At the HSE06 on r2SCAN geometries level, anatase TiO2 (I41/amd) with H/(H+O) = 3.12% (1.8×10²¹ cm⁻³) (neutral dopants arranged periodically, fixed undoped r2SCAN cell, without spin-orbit interaction) (remark: this method missed its lab check) shows a theoretical band gap change of the undoped host at the same electron concentration in a jellium background of -0.060 eV, an electron effective mass from the plasma frequency (undoped host in jellium, same n) of 0.952 mₑ and an unscreened plasma energy ħω_p of the undoped host at the same electron density in jellium of 1.63 eV.
At the LAK on r2SCAN geometries level, heavily doped AlAs (F-43m) with 3.12% substitution of Al by Mg ([Mg] = 6.8×10²⁰ cm⁻³) (neutral dopants arranged periodically, fixed undoped r2SCAN cell, without spin-orbit interaction) (remark: the same calculation in HSE06 missed its lab check) shows a theoretical band gap change of the undoped host at the same hole concentration in a jellium background of 0.021 eV, a m*_opt (undoped host + jellium, same hole concentration) of 0.571 mₑ and an unscreened plasma energy E_p of the host crystal with the same hole density compensated by jellium instead of dopant ions of 1.28 eV.
At the TASK on r2SCAN geometries level, magnesium-doped GaAlAs2 (P-4m2) containing 6.8×10²⁰ cm⁻³ of substitutional Mg_Al (6.25% of that sublattice) (chemically ordered alloy, periodic neutral impurities, r2SCAN lattice of the undoped host, spin-orbit coupling neglected) (remark: the same calculation in HSE06 missed its lab check) shows a theoretical band gap change of the undoped host at the same hole concentration in a jellium background of 0.015 eV, a m*_opt (undoped host + jellium, same hole concentration) of 0.481 mₑ and an unscreened plasma energy E_p of the host crystal with the same hole density compensated by jellium instead of dopant ions of 1.40 eV.
At the TASK on r2SCAN geometries level, heavily doped BAs (F-43m) with 1.56% substitution of B by Be ([Be] = 5.7×10²⁰ cm⁻³) (neutral dopants arranged periodically, fixed undoped r2SCAN cell, without spin-orbit interaction) (remark: the same calculation in HSE06 missed its lab check) shows a theoretical band gap change of the undoped host at the same hole concentration in a jellium background of 0.010 eV, a m*_opt (undoped host + jellium, same hole concentration) of 0.292 mₑ and an unscreened plasma energy E_p of the host crystal with the same hole density compensated by jellium instead of dopant ions of 1.64 eV.
At the LAK on r2SCAN geometries level, O-site-doped In2O3 (Ia-3) with [Br]/([Br] + [O]) = 2.08% (9.5×10²⁰ cm⁻³) (neutral dopants arranged periodically, fixed undoped r2SCAN cell, without spin-orbit interaction) (remark: the same calculation in HSE06 missed its lab check) shows a theoretical band gap change of the undoped host at the same electron concentration in a jellium background of -0.006 eV, a shift of the absorption edge to higher energy in the dopant-free host with the same number of extra electrons in jellium of 1.180 eV, an electron effective mass from the plasma frequency (undoped host in jellium, same n) of 0.392 mₑ and an unscreened plasma energy ħω_p of the undoped host at the same electron density in jellium of 1.83 eV.
According to LAK on r2SCAN+rVV10 geometries, HfS2 (P-3m1) with P on 5.56% of the S sites (1.7×10²¹ cm⁻³) (ordered uncharged dopants in a bulk layered crystal, r2SCAN+rVV10-optimized lattice of the undoped material, spin-orbit effects ignored) (remark: the same calculation in HSE06 missed its lab check) has a theoretical band gap change of the undoped host at the same hole concentration in a jellium background of 0.052 eV, a m*_opt (undoped host + jellium, same hole concentration) of 0.944 mₑ and an unscreened plasma energy E_p of the host crystal with the same hole density compensated by jellium instead of dopant ions of 1.56 eV.
According to TASK on r2SCAN geometries, CdTe (F-43m) with Cu on 6.25% of the Cd sites (9.0×10²⁰ cm⁻³) (periodic array of neutral dopants, at the undoped r2SCAN+rVV10 lattice, no spin-orbit coupling) (remark: the same calculation in HSE06 missed its lab check) has a theoretical band gap change of the undoped host at the same hole concentration in a jellium background of 0.033 eV, an optical band gap widening (undoped host, same hole concentration, jellium background) of 0.394 eV, a m*_opt (undoped host + jellium, same hole concentration) of 0.646 mₑ and an unscreened plasma energy E_p of the host crystal with the same hole density compensated by jellium instead of dopant ions of 1.39 eV.
At the LAK on r2SCAN geometries level, heavily doped ZnTe (F-43m) with 3.12% substitution of Zn by Na ([Na] = 5.6×10²⁰ cm⁻³) (neutral dopants in a periodic supercell, lattice constants fixed at the undoped r2SCAN+rVV10 values, without SOC) (remark: the same calculation in HSE06 missed its lab check) shows a theoretical band gap change of the undoped host at the same hole concentration in a jellium background of 0.003 eV, an optical band gap widening (undoped host, same hole concentration, jellium background) of 0.293 eV, a m*_opt (undoped host + jellium, same hole concentration) of 0.530 mₑ and an unscreened plasma energy E_p of the host crystal with the same hole density compensated by jellium instead of dopant ions of 1.20 eV.
At the TASK on r2SCAN geometries level, F-43m AlAs with [Se_As] = 1.4×10²¹ cm⁻³ (6.25% of As sites) (neutral dopants arranged periodically, fixed undoped r2SCAN cell, without spin-orbit interaction) (remark: the same calculation in HSE06 missed its lab check) shows a theoretical band gap change of the undoped host at the same electron concentration in a jellium background of -0.101 eV, an electron effective mass from the plasma frequency (undoped host in jellium, same n) of 0.408 mₑ and an unscreened plasma energy ħω_p of the undoped host at the same electron density in jellium of 2.15 eV.
According to LAK on r2SCAN geometries, GaP (F-43m) with Si on 3.12% of the Ga sites (7.7×10²⁰ cm⁻³) (periodic array of neutral dopants, at the undoped r2SCAN lattice, no spin-orbit coupling) (remark: the same calculation in HSE06 missed its lab check) has a theoretical band gap change of the undoped host at the same electron concentration in a jellium background of 0.000 eV.
According to LAK on r2SCAN geometries, wurtzite CdSe (P63mc) with Br on 1.39% of the Se sites (2.4×10²⁰ cm⁻³) (periodic array of neutral dopants, at the undoped r2SCAN+rVV10 lattice, no spin-orbit coupling) (remark: the same calculation in HSE06 missed its lab check) has a theoretical band gap change of the undoped host at the same electron concentration in a jellium background of -0.001 eV, a shift of the absorption edge to higher energy in the dopant-free host with the same number of extra electrons in jellium of 0.828 eV, an electron effective mass from the plasma frequency (undoped host in jellium, same n) of 0.269 mₑ and an unscreened plasma energy ħω_p of the undoped host at the same electron density in jellium of 1.12 eV.
At the HSE06 on r2SCAN geometries level, InN in the P63mc structure containing 8.9×10²⁰ oxygen impurities per cubic centimeter on 2.78% of the nitrogen lattice positions (neutral dopants arranged periodically, fixed undoped r2SCAN cell, without spin-orbit interaction) (remark: this method missed its lab check) shows a theoretical band gap change of the undoped host at the same electron concentration in a jellium background of -0.088 eV, a shift of the absorption edge to higher energy in the dopant-free host with the same number of extra electrons in jellium of 1.678 eV, an electron effective mass from the plasma frequency (undoped host in jellium, same n) of 0.381 mₑ and an unscreened plasma energy ħω_p of the undoped host at the same electron density in jellium of 1.80 eV.
At the TASK on r2SCAN geometries level, R3m-structured InGaZnO4 with 4.9×10²⁰ Ta atoms per cubic centimeter in place of 4% of its In atoms (crystalline, Ga and Zn in distinct layers, ordered neutral dopants, lattice constants fixed at pristine r2SCAN values, SOC neglected) (remark: the same calculation in HSE06 missed its lab check) shows a theoretical band gap change of the undoped host at the same electron concentration in a jellium background of -0.027 eV, a shift of the absorption edge to higher energy in the dopant-free host with the same number of extra electrons in jellium of 1.041 eV, an electron effective mass from the plasma frequency (undoped host in jellium, same n) of 0.417 mₑ and an unscreened plasma energy ħω_p of the undoped host at the same electron density in jellium of 1.80 eV.
At the TASK on r2SCAN geometries level, MgZnO2(Pmc21):Al_Zn 12.5%, 2.6×10²¹ cm⁻³ (chemically ordered alloy, periodic neutral impurities, r2SCAN lattice of the undoped host, spin-orbit coupling neglected) (remark: the same calculation in HSE06 missed its lab check) shows a theoretical band gap change of the undoped host at the same electron concentration in a jellium background of -0.184 eV, a shift of the absorption edge to higher energy in the dopant-free host with the same number of extra electrons in jellium of 1.350 eV, an electron effective mass from the plasma frequency (undoped host in jellium, same n) of 0.593 mₑ and an unscreened plasma energy ħω_p of the undoped host at the same electron density in jellium of 2.48 eV.
At the LAK on r2SCAN geometries level, CdTe (F-43m) with Li on 3.12% of the Cd sites (4.5×10²⁰ cm⁻³) (periodic array of neutral dopants, at the undoped r2SCAN+rVV10 lattice, no spin-orbit coupling) (remark: the same calculation in HSE06 missed its lab check) shows a theoretical band gap change of the undoped host at the same hole concentration in a jellium background of 0.007 eV, an optical band gap widening (undoped host, same hole concentration, jellium background) of 0.257 eV, a m*_opt (undoped host + jellium, same hole concentration) of 0.622 mₑ and an unscreened plasma energy E_p of the host crystal with the same hole density compensated by jellium instead of dopant ions of 1.00 eV.
At the r2SCAN on r2SCAN+rVV10 geometries level, chlorine-doped 2H-WSe2 (P63/mmc) at a doping concentration of 2.0×10²¹ cm⁻³ (6.25% of Se sites) (ordered uncharged dopants in a bulk layered crystal, r2SCAN+rVV10-optimized lattice of the undoped material, spin-orbit effects ignored) (remark: the same calculation in HSE06 missed its lab check) shows a theoretical band gap change of the undoped host at the same electron concentration in a jellium background of -0.010 eV.
According to TASK on r2SCAN geometries, Si_Zn-doped MgZnO2 (Pmc2_1, 3.12% of Zn sites, 6.6×10^20 cm^-3) (chemically ordered alloy, periodic neutral impurities, r2SCAN lattice of the undoped host, spin-orbit coupling neglected) (remark: the same calculation in HSE06 missed its lab check) has a theoretical band gap change of the undoped host at the same electron concentration in a jellium background of -0.094 eV, a shift of the absorption edge to higher energy in the dopant-free host with the same number of extra electrons in jellium of 0.950 eV, an electron effective mass from the plasma frequency (undoped host in jellium, same n) of 0.511 mₑ and an unscreened plasma energy ħω_p of the undoped host at the same electron density in jellium of 1.89 eV.
At the r2SCAN level, InSb (F-43m) with Mg on 3.12% of the In sites (4.5×10²⁰ cm⁻³) (periodic array of neutral dopants, at the undoped r2SCAN+rVV10 lattice, no spin-orbit coupling) (remark: the same calculation in HSE06 missed its lab check) shows a theoretical band gap change of the undoped host at the same hole concentration in a jellium background of 0.004 eV, an optical band gap widening (undoped host, same hole concentration, jellium background) of 0.407 eV, a m*_opt (undoped host + jellium, same hole concentration) of 0.377 mₑ and an unscreened plasma energy E_p of the host crystal with the same hole density compensated by jellium instead of dopant ions of 1.28 eV.
According to LAK on r2SCAN geometries, cubic SrTiO3 (Pm-3m) with La on 6.25% of the Sr sites (1.0×10²¹ cm⁻³) (periodic array of neutral dopants, at the undoped r2SCAN lattice, no spin-orbit coupling) (remark: the same calculation in HSE06 missed its lab check; forms that distort the whole host were lower) has a theoretical band gap change of the undoped host at the same electron concentration in a jellium background of 0.090 eV, an electron effective mass from the plasma frequency (undoped host in jellium, same n) of 0.772 mₑ and an unscreened plasma energy ħω_p of the undoped host at the same electron density in jellium of 1.37 eV.
According to r2SCAN, InAlP2 (P-4m2) with 6.25% of the P sites occupied by Ge (1.4×10²¹ cm⁻³) (chemically ordered alloy, periodic neutral impurities, r2SCAN lattice of the undoped host, spin-orbit coupling neglected) (remark: the same calculation in HSE06 missed its lab check) has a theoretical band gap change of the undoped host at the same hole concentration in a jellium background of 0.054 eV, a m*_opt (undoped host + jellium, same hole concentration) of 0.702 mₑ and an unscreened plasma energy E_p of the host crystal with the same hole density compensated by jellium instead of dopant ions of 1.63 eV.
According to HSE06 on r2SCAN geometries, diamond-structure Ge (Fd-3m) in which Cd replaces 1.56% of the atoms (N_Cd = 6.8×10²⁰ cm⁻³) (periodically doped with neutral impurities, r2SCAN cell parameters from before doping, excluding SOC, CB edge read at the L point) (remark: this method missed its lab check; the band edge that is followed isn't the host's outermost in this method) has a theoretical band gap change of the undoped host at the same hole concentration in a jellium background of -0.029 eV.
At the LAK on r2SCAN geometries level, Br_Se-doped wurtzite CdSe (P63mc, 2.78% of Se sites, 4.9×10²⁰ cm⁻³) (neutral dopants in a periodic supercell, lattice constants fixed at the undoped r2SCAN+rVV10 values, without SOC) (remark: the same calculation in HSE06 missed its lab check) shows a theoretical band gap change of the undoped host at the same electron concentration in a jellium background of -0.003 eV, a shift of the absorption edge to higher energy in the dopant-free host with the same number of extra electrons in jellium of 1.157 eV, an electron effective mass from the plasma frequency (undoped host in jellium, same n) of 0.337 mₑ and an unscreened plasma energy ħω_p of the undoped host at the same electron density in jellium of 1.41 eV.
At the HSE06 on r2SCAN geometries level, F-43m BP with [Te_P] = 2.7×10²¹ cm⁻³ (6.25% of P sites) (neutral dopants arranged periodically, fixed undoped r2SCAN cell, without spin-orbit interaction) (remark: this method missed its lab check) shows a theoretical band gap change of the undoped host at the same electron concentration in a jellium background of -0.070 eV, an electron effective mass from the plasma frequency (undoped host in jellium, same n) of 0.426 mₑ and an unscreened plasma energy ħω_p of the undoped host at the same electron density in jellium of 2.95 eV.
At the TASK on r2SCAN geometries level, AlP (F-43m) with Mg on 6.25% of the Al sites (1.5×10²¹ cm⁻³) (periodic array of neutral dopants, at the undoped r2SCAN lattice, no spin-orbit coupling) (remark: the same calculation in HSE06 missed its lab check) shows a theoretical band gap change of the undoped host at the same hole concentration in a jellium background of 0.060 eV, a m*_opt (undoped host + jellium, same hole concentration) of 0.658 mₑ and an unscreened plasma energy E_p of the host crystal with the same hole density compensated by jellium instead of dopant ions of 1.78 eV.
At the HSE06 on r2SCAN geometries level, wurtzite CdSe (P63mc) with Cl on 6.25% of the Se sites (1.1×10²¹ cm⁻³) (periodic array of neutral dopants, at the undoped r2SCAN+rVV10 lattice, no spin-orbit coupling) (remark: this method missed its lab check) shows a theoretical band gap change of the undoped host at the same electron concentration in a jellium background of -0.128 eV, a shift of the absorption edge to higher energy in the dopant-free host with the same number of extra electrons in jellium of 1.534 eV, an electron effective mass from the plasma frequency (undoped host in jellium, same n) of 0.433 mₑ and an unscreened plasma energy ħω_p of the undoped host at the same electron density in jellium of 1.87 eV.
At the TASK on r2SCAN geometries level, InGaZnO4 (R3m) with W on 4% of the Zn sites (4.9×10²⁰ cm⁻³) (crystal with Ga and Zn in separate layers, periodic array of neutral dopants, at the undoped r2SCAN lattice, site symmetry 3m, no spin-orbit coupling) (remark: the same calculation in HSE06 missed its lab check) shows a theoretical band gap change of the undoped host at the same electron concentration in a jellium background of -0.027 eV, a shift of the absorption edge to higher energy in the dopant-free host with the same number of extra electrons in jellium of 1.041 eV, an electron effective mass from the plasma frequency (undoped host in jellium, same n) of 0.417 mₑ and an unscreened plasma energy ħω_p of the undoped host at the same electron density in jellium of 1.80 eV.
At the TASK on r2SCAN geometries level, F-43m BAs with [Si_B] = 1.1×10²¹ cm⁻³ (3.12% of B sites) (neutral dopants arranged periodically, fixed undoped r2SCAN cell, without spin-orbit interaction) (remark: the same calculation in HSE06 missed its lab check) shows a theoretical band gap change of the undoped host at the same electron concentration in a jellium background of -0.020 eV, an electron effective mass from the plasma frequency (undoped host in jellium, same n) of 0.347 mₑ and an unscreened plasma energy ħω_p of the undoped host at the same electron density in jellium of 2.13 eV.
According to TASK on r2SCAN geometries, heavily doped InSb (F-43m) with 1.56% substitution of In by Zn ([Zn] = 2.3×10²⁰ cm⁻³) (neutral dopants in a periodic supercell, lattice constants fixed at the undoped r2SCAN+rVV10 values, without SOC) (remark: the same calculation in HSE06 missed its lab check) has a theoretical band gap change of the undoped host at the same hole concentration in a jellium background of 0.002 eV, an optical band gap widening (undoped host, same hole concentration, jellium background) of 0.272 eV, a m*_opt (undoped host + jellium, same hole concentration) of 0.353 mₑ and an unscreened plasma energy E_p of the host crystal with the same hole density compensated by jellium instead of dopant ions of 0.938 eV.
At the LAK on r2SCAN geometries level, F-43m AlSb with [Se_Sb] = 1.1×10²¹ cm⁻³ (6.25% of Sb sites) (neutral dopants in a periodic supercell, lattice constants fixed at the undoped r2SCAN+rVV10 values, without SOC) (remark: the same calculation in HSE06 missed its lab check) shows a theoretical band gap change of the undoped host at the same electron concentration in a jellium background of -0.004 eV.
At the TASK on r2SCAN geometries level, heavily doped GaSb (F-43m) with 3.12% substitution of Ga by Zn ([Zn] = 5.5×10²⁰ cm⁻³) (neutral dopants in a periodic supercell, lattice constants fixed at the undoped r2SCAN+rVV10 values, without SOC) (remark: the same calculation in HSE06 missed its lab check) shows a theoretical band gap change of the undoped host at the same hole concentration in a jellium background of 0.001 eV, an optical band gap widening (undoped host, same hole concentration, jellium background) of 0.505 eV, a m*_opt (undoped host + jellium, same hole concentration) of 0.307 mₑ and an unscreened plasma energy E_p of the host crystal with the same hole density compensated by jellium instead of dopant ions of 1.57 eV.
At the LAK on r2SCAN geometries level, 3C-SiC (F-43m) with Be on 3.12% of the Si sites (1.5×10²¹ cm⁻³) (periodic array of neutral dopants, at the undoped r2SCAN lattice, site symmetry 3m, no spin-orbit coupling) (remark: the same calculation in HSE06 missed its lab check; another form is close in energy, and other methods may prefer it) shows a theoretical band gap change of the undoped host at the same hole concentration in a jellium background of 0.041 eV, a m*_opt (undoped host + jellium, same hole concentration) of 0.713 mₑ and an unscreened plasma energy E_p of the host crystal with the same hole density compensated by jellium instead of dopant ions of 1.71 eV.
At the r2SCAN level, AlP (F-43m) with Be on 3.12% of the Al sites (7.6×10²⁰ cm⁻³) (periodic array of neutral dopants, at the undoped r2SCAN lattice, no spin-orbit coupling) (remark: the same calculation in HSE06 missed its lab check) shows a theoretical band gap change of the undoped host at the same hole concentration in a jellium background of 0.027 eV, a m*_opt (undoped host + jellium, same hole concentration) of 0.645 mₑ and an unscreened plasma energy E_p of the host crystal with the same hole density compensated by jellium instead of dopant ions of 1.27 eV.